Computed values

* hexagonal La₂O₃ [No. 191], starting from the P6̄2m structure: PBEsol frequency of the lowest Γ-point optical mode (negative values denote imaginary frequencies) 73.86 cm-1, one-third of the trace of the high-frequency dielectric tensor 3.723; vs measured: La2O3 (P-3m1): electronic permittivity 4 (refractive index squared)
* LuZn3PAs2 [P-6m2], +0.5% uniaxial strain along [0001]: LDA mean transverse normal strain -0.050 %